Computed values

formula; symmetry; case; functional; remark; result
calcite-type zinc(II) carbonate; -; n-type carriers; HSE06 with spin–orbit coupling; -; "S (600 K, doping 1e+18 cm⁻³) -599 uV/K; S (600 K, doping 1e+19 cm⁻³) -401 uV/K; S (600 K, doping 1e+20 cm⁻³) -211 uV/K; S (600 K, doping 1e+21 cm⁻³) -71 uV/K"
NaLuSiO4; Pnma; -; DFT (r2SCAN); -; "highest phonon frequency ω_max 1068 1/cm; frequency of the highest longitudinal optical (LO) mode at the Γ point 1068 1/cm; average phonon frequency 409 1/cm; TD derived from the average phonon frequency 785 K; largest gap in the phonon spectrum 171 1/cm; zero-point vibrational energy 76.1 meV/atom"
Tb3GaO6; Cmc21; at a temperature of 600 K; DFT (r2SCAN); -; "frequency ω at which the normalized cumulative κL reaches 50% 53 1/cm; frequency ω at which the normalized cumulative κL reaches 90% 149 1/cm"
CoMnO4; Pmc21; at a temperature of 300 K; r2SCAN+U+rVV10; -; "cubic anharmonicity of the forces at classical thermal amplitudes as a percentage of the harmonic term 13; percent of heat-carrying phonon scattering due to four-phonon processes 4; percentage of lattice thermal conductivity from wave-like tunnelling 0.00"
Lu2SiO5; P21/c; -; DFT (r2SCAN); -; "average on-site force constant of Lu 255 N/m; average on-site force constant of Si 718 N/m; average on-site force constant of O 270 N/m"
Li4Ta3NbO12; R3; -; hybrid DFT (HSE06); -; "high-frequency dielectric constant ε∞ 4.42; refractive index 2.10; optical birefringence 0.011; below-gap reflectance 0.126; electronic contribution to the polarizability 26.8 Å³ per formula unit"
In4SeS3; Pmn21; -; r2SCAN with spin–orbit coupling; The undoped crystal's own electrons and holes change the coefficient by 10 μV/K or more up to 10¹⁸ per cm³ at 900 K, and the second set's often at heavier doping and lower temperature too. Those values hang on the gap, and on giving electrons and holes the same relaxation time. r2SCAN usually makes a gap too narrow. HSE06 gives these bands a gap of 1.48 eV; "conductivity-to-relaxation-time ratio (undoped, a direction, 600 K) 0.00024 ×10¹⁸ per Ω m s; conductivity-to-relaxation-time ratio (undoped, a direction, 900 K) 0.016 ×10¹⁸ per Ω m s; conductivity-to-relaxation-time ratio (undoped, b direction, 600 K) 0.00017 ×10¹⁸ per Ω m s; conductivity-to-relaxation-time ratio (undoped, b direction, 900 K) 0.011 ×10¹⁸ per Ω m s; undoped conductivity σ along lattice vector c divided by scattering time τ at 600 K 7.3e-05 ×10¹⁸ per Ω m s; undoped conductivity σ along lattice vector c divided by scattering time τ at 900 K 0.0047 ×10¹⁸ per Ω m s"
MnCO3; P2/c; at 600 K; r2SCAN+U; -; "phonon thermal conductivity in the a direction inside one 100 nm grain 2.1 W/mK; grain-interior phonon thermal conductivity parallel to b at 100 nm grain size 1.9 W/mK; κL ∥ c (within one 100 nm grain) 1.9 W/mK"
Tl3TaS4; I-43m; -; hybrid DFT (HSE06); -; "high-frequency dielectric constant ε∞ 6.20; refractive index 2.49; optical birefringence 0.000; below-gap reflectance 0.182; electronic contribution to the polarizability 33.9 Å³ per formula unit"
Cs2Hg3Ge2S8; P-1; hole transport; r2SCAN with spin–orbit coupling; -; "S (300 K, doping 1e+18 cm⁻³) 618 uV/K; S (300 K, doping 1e+19 cm⁻³) 421 uV/K; S (300 K, doping 1e+20 cm⁻³) 236 uV/K; S (300 K, doping 1e+21 cm⁻³) 93 uV/K"
AlCrMoO6; P42nm; at a temperature of 600 K; r2SCAN+U; -; "cubic anharmonicity of the forces at classical thermal amplitudes as a percentage of the harmonic term 19; percent of heat-carrying phonon scattering due to four-phonon processes 7; percentage of lattice thermal conductivity from wave-like tunnelling 11"
SrZnSnF6; P312; -; DFT (r2SCAN); -; "ordinary refractive index 1.642; index of refraction for c-polarized light 1.629"
YRh3C; Pm-3m; -; DFT (r2SCAN); -; "TCR at 300 K 0.38 % per K; specific electrical resistance at 77 K 4.1 μΩ-cm; 300 K resistivity of a 8 nm line along the most conductive of the three axes 180 μΩ-cm; current-weighted average electron MFP ⟨ℓ⟩ at 300 K 46 nm; τ_Drude (300 K) 50 fs; electronic part of the thermal conductivity at 300 K derived from the electrical resistivity via the W–F law 29 W/mK"
CuCoAlO4; P4122; at a temperature of 600 K; r2SCAN+U; -; "phonon thermal conductivity in the a direction inside one 100 nm grain 7.1 W/mK; grain-interior phonon thermal conductivity parallel to b at 100 nm grain size 7.1 W/mK; κL ∥ c (within one 100 nm grain) 7.4 W/mK"
Hg3SiS2F6; P-3m1; -; r2SCAN and r2SCAN+rVV10; has imaginary modes; "high-frequency dielectric constant ε∞ 3.81; refractive index 1.95; optical birefringence 0.327; below-gap reflectance 0.104; electronic contribution to the polarizability 23.5 Å³ per formula unit; largest ωLO among the polar modes 763 1/cm"
DyCuOSe; P4/nmm; hole transport; hybrid DFT (HSE06); -; "S (900 K, doping 1e+18 cm⁻³) 727 uV/K; S (900 K, doping 1e+19 cm⁻³) 528 uV/K; S (900 K, doping 1e+20 cm⁻³) 332 uV/K; S (900 K, doping 1e+21 cm⁻³) 146 uV/K"